Calculated properties

Compound & Space group & Case & Functional & Result \\
\hline
Fe$_{2}$Sb$_{4}$O$_{9}$C$_{4}$F$_{24}$ & C2, no. 5 & - & r2SCAN+U+rVV10 & highest magnetic moment on any atom 3.78 Bohr magnetons; magnetization 0.00 T; energy advantage of parallel spin alignment over the best alternative arrangement -164 meV per magnetic atom \\
Ta$_{4}$Sn$_{2}$BaO$_{13}$ & Cm, no. 8 & temperature: 300 & Boltzmann equation in PET-MAD, on a structure that the potential relaxed and DFT didn't & average κ$_{L}$ at 300 K (MLIP, BTE) 1.51 W/(m K); lattice thermal conductivity along the most conductive direction at 300 K from the Boltzmann transport equation with a machine-learned potential 1.85 W/(m K); lattice thermal conductivity along the least conductive direction at 300 K (BTE, machine-learned potential) 1.23 W/(m K); lattice thermal conductivity anisotropy ratio κ$_{max}$/κ$_{min}$ at 300 K (BTE, machine-learned potential) 1.51; directionally averaged lattice thermal conductivity κ$_{L}$ of the isotopically pure crystal at 300 K from the phonon BTE with an ML potential 1.51 W/(m K); MLIP-predicted mean relative line width of the phonon modes at 300 K from the Peierls-Boltzmann equation 4.72 % \\
Zn$_{2}$Ni$_{4}$CoSi$_{8}$ & I4/m, no. 87 & - & r2SCAN & ΔH$_{f}$ -0.35 eV atom⁻¹ \\
BiSrCs & P4/nmm, no. 129 & - & DD-r2SCANH with spin-orbit coupling & calculated E$_{g}$ 1.49 eV \\
TiAl$_{6}$Ni$_{6}$SrO$_{18}$ & R$\bar{3}$, no. 148 & - & r2SCAN+U & incompressibility 190 GPa \\
NaLuF4 & P-3 & - & HSE06 & calculated E$_{g}$ 9.27 eV \\
SrLaNbVO6 & Pc & - & r2SCAN+U & elastic shear modulus 79 GPa; Young's modulus of elasticity 203 GPa \\
RhBiTe & P2$_{1}$3, no. 198 & - & r2SCAN & magnetic moment 0.00 Bohr magnetons per atom \\